Calculated properties

GGA-PBEsol gives orthorhombic IrZr [Pnma] a phonon contribution to the resistivity at T = 300 K along the best-conducting axis of 35.42 μΩ-cm, a ratio of the resistivity along the least conductive direction to that along the most conductive of 1.14, a phonon contribution to the electrical resistivity at 77 K (Ziman formula) of 6.86 μΩ-cm, a phonon-limited (1/ρ)(dρ/dT) at T = 300 K of 0.352 % per K, a τ$_{Drude}$(300 K) of 10.6 fs and a PBEsol plasma energy of 3.52 eV.